| crystal | symmetry | method | result |
|---|---|---|---|
| Hf3MgRh4 | R-3m | DFT (r2SCAN) | average imaginary part of the interband relative permittivity (800–2500 nm) 19 |
| MoSe4Ta | P-6m2 | r²SCAN+rVV10 | formation energy -0.83 eV/atom |